Computed values

crystal & space group & system & method & result \\
\hline
Al2 Ga1 Ge1 Pt1 Sc3 Sn1 & Ima2 & - & r2SCAN meta-GGA & electronic density of states near the Fermi level (within about 0.4 eV) 0.434 states/eV per atom \\
Li1 Na2 S4 Sb1 & I-4 & I-4 order with 33% unlike pairs & r2SCAN meta-GGA & electronic density of states near the Fermi level (within about 0.4 eV) 0.593 states/eV per atom \\
Ca5 Ga2 P4 & Cmce & at 2 GPa & HSE06 hybrid DFT & electronic density of states near the Fermi level (within about 0.4 eV) 0.085 states/eV per atom \\
Ir2Pd2CoNi3Si4 & Fmm2 & - & MGGAC & electronic density of states near the Fermi level (within about 0.4 eV) 0.484 states/eV per atom \\
AlMo & I41/amd & - & SCAN+rVV10 & electronic density of states near the Fermi level (within about 0.4 eV) 0.344 states/eV per atom; ΔE (vs. C2/m phase) -64.67 meV/atom \\
Mo3 Nb2 Ta1 & P4/mmm & - & DFT-LDA & electronic density of states near the Fermi level (within about 0.4 eV) 0.709 states/eV per atom \\
Y4BiTe3 & Fmmm & - & EV93 & electronic density of states near the Fermi level (within about 0.4 eV) 0.532 states/eV per atom \\
ordered FePd₆Zn₀.₅Hg₀.₅ & I4/mmm & spins ferromagnetic & r2SCAN meta-GGA & electronic density of states near the Fermi level (within about 0.4 eV) 0.714 states/eV per atom; spin polarization near E_F -22.02 %; maximum site-projected spin moment 3.473 μ_B \\
Cr5 N6 Sc1 & C2/m & at 4 GPa & r2SCAN meta-GGA & electronic density of states near the Fermi level (within about 0.4 eV) 0.360 states/eV per atom; spin polarization near E_F 78.60 %; maximum site-projected spin moment 2.834 μ_B \\
Ge1 Se3 Sn2 Te1 & P1 & - & r2SCAN meta-GGA & electronic density of states near the Fermi level (within about 0.4 eV) 0.334 states/eV per atom \\
Ca1 O12 Zn7 & Im-3 & on the lattice of CaMn7O12 & HLE17 & electronic density of states near the Fermi level (within about 0.4 eV) 0.938 states/eV per atom \\
In2FeCo9N3 & P-3m1 & - & r2SCAN meta-GGA & electronic density of states near the Fermi level (within about 0.4 eV) 0.458 states/eV per atom; spin polarization near E_F -60.73 %; maximum site-projected spin moment 3.304 μ_B \\
C1 Si6 V10 & P-31m & - & r2SCAN meta-GGA & electronic density of states near the Fermi level (within about 0.4 eV) 0.661 states/eV per atom \\
Ti4Ir2Co4NiPtAl4 & I-42m & +1% uniaxial strain along [001] & DFT (PBEsol) & electronic density of states near the Fermi level (within about 0.4 eV) 0.647 states/eV per atom; spin polarization near E_F 13.47 %; maximum site-projected spin moment 0.749 μ_B; elastic strain energy 0.265 meV/atom; tension-positive uniaxial stress 0.373 GPa \\
Au1 Zn5 & P2₁/m & -2.25% biaxial strain in the (010) plane, other dimensions held & DFT (PBEsol) & electronic density of states near the Fermi level (within about 0.4 eV) 0.253 states/eV per atom; elastic strain energy 11.22 meV/atom; average in-plane stress (tensile positive) -5.349 GPa \\
Hf5Al4 & P63/mcm & - & r2SCAN meta-GGA & electronic density of states near the Fermi level (within about 0.4 eV) 0.737 states/eV per atom \\